DFT results

* Zn$_4$Ag$_2$Sc$_8$MgLi (space group P2/m, #10): r²SCAN mean density of states in a window of roughly ±0.4 eV centred on E$_F$ 0.817 states/eV per atom, mixing energy relative to MgSc$_4$AgZn$_2$ and LiSc$_4$AgZn$_2$ in the R$\bar{3}$m structure -0.256 meV atom⁻¹
* NbK$_2$Cl$_6$ (space group P4/mnc, #128), Br on the Cl site (Br$_{Cl}$) (1-fold site), 1 of 24 replaced: rMS-RPBEl mean density of states in a window of roughly ±0.4 eV centred on E$_F$ 0.820 states/eV per atom